Calculated properties

[r2SCAN+U] monoclinic FeAlO₃ (space group C2/m, monoclinic): ρ = 4.28 g/cm³, formation energy with respect to competing phases = 48 meV/atom
[DFT (r2SCAN)] Al2Sn2O5 (space group P2/c): mean atomic volume = 13.7 Å³/atom